{"formula": "TlBa2InO5", "sg": "Ima2", "xc": "DFT-r2SCAN", "field gradient Vzz (Tl) [×10²¹ V/m²]": -27.2, "field gradient's asymmetry (Tl)": 0.29, "field gradient Vzz (Ba) [×10²¹ V/m²]": -6.80, "field gradient's asymmetry (Ba)": 0.73, "quadrupole coupling size (Ba) [MHz]": 38.8, "highest NQR line (Ba) [MHz]": 21.1}
{"formula": "Rh2TaAl", "sg": "I4/mmm", "xc": "DFT-r2SCAN", "field gradient Vzz (Al) [×10²¹ V/m²]": 0.66, "field gradient's asymmetry (Al)": 0.00, "quadrupole coupling size (Al) [MHz]": 2.36, "highest NQR line (Al) [MHz]": 0.707}
{"formula": "TiPd6Ag", "sg": "P4/mmm", "xc": "DFT-r2SCAN", "field gradient Vzz (Ti) [×10²¹ V/m²]": -1.36, "field gradient's asymmetry (Ti)": 0.00, "quadrupole coupling size (Ti) [MHz]": 8.15, "highest NQR line (Ti) [MHz]": 1.75, "field gradient Vzz (Ag) [×10²¹ V/m²]": 1.77, "field gradient's asymmetry (Ag)": 0.00}
{"formula": "GaGeCl", "sg": "Cmcm", "xc": "r2SCAN+rVV10", "field gradient Vzz (Ga) [×10²¹ V/m²]": -17.6, "field gradient's asymmetry (Ga)": 0.21, "quadrupole coupling size (Ga) [MHz]": 72.6, "highest NQR line (Ga) [MHz]": 36.5, "field gradient Vzz (Ge) [×10²¹ V/m²]": -1.25, "field gradient's asymmetry (Ge)": 0.20}
{"formula": "Hf5Ru6Zn", "sg": "Immm", "xc": "DFT-r2SCAN", "field gradient Vzz (Zn) [×10²¹ V/m²]": 0.08, "field gradient's asymmetry (Zn)": 0.67, "quadrupole coupling size (Zn) [MHz]": 0.243, "highest NQR line (Zn) [MHz]": 0.068}
{"formula": "lutetium oxyfluoride", "sg": "P2_1/c", "xc": "DFT-r2SCAN", "field gradient Vzz (Lu) [×10²¹ V/m²]": 9.79, "field gradient's asymmetry (Lu)": 0.86, "quadrupole coupling size (Lu) [MHz]": 826, "highest NQR line (Lu) [MHz]": 163, "field gradient Vzz (O) [×10²¹ V/m²]": 0.78, "field gradient's asymmetry (O)": 0.18}
{"formula": "Ba2CdZnO2Se2", "sg": "P3m1", "xc": "DFT-r2SCAN", "field gradient Vzz (Cd) [×10²¹ V/m²]": -9.72, "field gradient's asymmetry (Cd)": 0.00, "field gradient Vzz (Zn) [×10²¹ V/m²]": -7.55, "field gradient's asymmetry (Zn)": 0.00, "quadrupole coupling size (Zn) [MHz]": 22.3, "highest NQR line (Zn) [MHz]": 6.68}
{"formula": "Cs3Tm2BiSe6", "sg": "C2/m", "xc": "r2SCAN+rVV10", "field gradient Vzz (Bi) [×10²¹ V/m²]": -7.26, "field gradient's asymmetry (Bi)": 0.07, "quadrupole coupling size (Bi) [MHz]": 74.1, "highest NQR line (Bi) [MHz]": 12.3}
{"formula": "FeNF2", "sg": "C2/m", "xc": "r2SCAN+U+rVV10", "field gradient Vzz (Fe) [×10²¹ V/m²]": 15.7, "field gradient's asymmetry (Fe)": 0.35, "field gradient Vzz (N) [×10²¹ V/m²]": -11.5, "field gradient's asymmetry (N)": 0.01, "quadrupole coupling size (N) [MHz]": 5.67, "highest NQR line (N) [MHz]": 4.26}
{"formula": "SrCuAs2", "sg": "Cmcm", "xc": "DFT-r2SCAN", "field gradient Vzz (Sr) [×10²¹ V/m²]": 1.75, "field gradient's asymmetry (Sr)": 0.13, "quadrupole coupling size (Sr) [MHz]": 12.9, "highest NQR line (Sr) [MHz]": 2.14, "field gradient Vzz (Cu) [×10²¹ V/m²]": 1.80, "field gradient's asymmetry (Cu)": 0.66}
{"formula": "Co2Pd2AsP", "sg": "P4mm", "xc": "DFT-r2SCAN", "field gradient Vzz (Co) [×10²¹ V/m²]": -1.24, "field gradient's asymmetry (Co)": 0.61, "quadrupole coupling size (Co) [MHz]": 12.6, "highest NQR line (Co) [MHz]": 2.60, "field gradient Vzz (As) [×10²¹ V/m²]": -5.19, "field gradient's asymmetry (As)": 0.00}
{"formula": "Pb2NiPaS5", "sg": "Cmc2_1", "xc": "DFT-r2SCAN", "field gradient Vzz (Ni) [×10²¹ V/m²]": 14.5, "field gradient's asymmetry (Ni)": 0.33, "quadrupole coupling size (Ni) [MHz]": 56.8, "highest NQR line (Ni) [MHz]": 28.9}
{"formula": "Pb6O(BO3)3F", "sg": "Pbcm", "xc": "DFT-r2SCAN", "field gradient Vzz (F) [×10²¹ V/m²]": -3.83, "field gradient's asymmetry (F)": 0.25}
{"formula": "Rb2MoO2F4", "sg": "Ama2", "xc": "DFT-r2SCAN", "field gradient Vzz (Mo) [×10²¹ V/m²]": 12.3, "field gradient's asymmetry (Mo)": 0.43, "quadrupole coupling size (Mo) [MHz]": 6.55, "highest NQR line (Mo) [MHz]": 1.90, "field gradient Vzz (O) [×10²¹ V/m²]": 5.77, "field gradient's asymmetry (O)": 0.28}
{"formula": "Y5RuSn2", "sg": "Pnma", "xc": "DFT-r2SCAN", "field gradient Vzz (Ru) [×10²¹ V/m²]": -9.80, "field gradient's asymmetry (Ru)": 0.71, "quadrupole coupling size (Ru) [MHz]": 109, "highest NQR line (Ru) [MHz]": 30.3, "field gradient Vzz (Sn) [×10²¹ V/m²]": 7.44, "field gradient's asymmetry (Sn)": 0.34}
{"formula": "Rb4Ce3ScSe8", "sg": "R-3m", "xc": "r2SCAN+rVV10", "field gradient Vzz (Sc) [×10²¹ V/m²]": 0.29, "field gradient's asymmetry (Sc)": 0.00, "quadrupole coupling size (Sc) [MHz]": 1.57, "highest NQR line (Sc) [MHz]": 0.336}
{"formula": "CaRhGa6", "sg": "P4/mmm", "xc": "DFT-r2SCAN", "field gradient Vzz (Ca) [×10²¹ V/m²]": 1.87, "field gradient's asymmetry (Ca)": 0.00, "quadrupole coupling size (Ca) [MHz]": 1.84, "highest NQR line (Ca) [MHz]": 0.395, "field gradient Vzz (Rh) [×10²¹ V/m²]": 0.03}
{"formula": "CsMn2PdBr8", "sg": "P-1", "xc": "r2SCAN+U+rVV10", "field gradient Vzz (Cs) [×10²¹ V/m²]": 2.44, "field gradient's asymmetry (Cs)": 0.71, "quadrupole coupling size (Cs) [MHz]": 0.202, "highest NQR line (Cs) [MHz]": 0.041, "field gradient Vzz (Mn) [×10²¹ V/m²]": -2.30, "field gradient's asymmetry (Mn)": 0.59}
{"formula": "Na3SnSi3O9F", "sg": "C2/m", "xc": "DFT-r2SCAN", "field gradient Vzz (Sn) [×10²¹ V/m²]": 3.80, "field gradient's asymmetry (Sn)": 0.15, "field gradient Vzz (F) [×10²¹ V/m²]": -0.86, "field gradient's asymmetry (F)": 0.66}
{"formula": "CsBBr3", "sg": "Pnnm", "xc": "r2SCAN+rVV10", "field gradient Vzz (Cs) [×10²¹ V/m²]": 1.91, "field gradient's asymmetry (Cs)": 0.62, "quadrupole coupling size (Cs) [MHz]": 0.159, "highest NQR line (Cs) [MHz]": 0.033, "field gradient Vzz (B) [×10²¹ V/m²]": -2.35, "field gradient's asymmetry (B)": 0.01}
{"formula": "Ba2Zn2Ga2Cr7Sn2O22", "sg": "P-3m1", "xc": "r2SCAN+U", "field gradient Vzz (Sn) [×10²¹ V/m²]": 1.69, "field gradient's asymmetry (Sn)": 0.00}
{"formula": "YMgZn2", "sg": "P6_3/mmc", "xc": "DFT-r2SCAN", "field gradient Vzz (Y) [×10²¹ V/m²]": -0.87, "field gradient's asymmetry (Y)": 0.00, "field gradient Vzz (Mg) [×10²¹ V/m²]": 1.47, "field gradient's asymmetry (Mg)": 0.00, "quadrupole coupling size (Mg) [MHz]": 7.06, "highest NQR line (Mg) [MHz]": 2.12}
{"formula": "MgGaF5", "sg": "Immm", "xc": "DFT-r2SCAN", "field gradient Vzz (Mg) [×10²¹ V/m²]": -3.58, "field gradient's asymmetry (Mg)": 0.56, "quadrupole coupling size (Mg) [MHz]": 17.2, "highest NQR line (Mg) [MHz]": 4.90, "field gradient Vzz (Ga) [×10²¹ V/m²]": -1.17, "field gradient's asymmetry (Ga)": 0.06}
{"formula": "Y3MnNi8", "sg": "R3m", "xc": "DFT-r2SCAN", "field gradient Vzz (Mn) [×10²¹ V/m²]": -0.90, "field gradient's asymmetry (Mn)": 0.00, "quadrupole coupling size (Mn) [MHz]": 7.19, "highest NQR line (Mn) [MHz]": 2.16}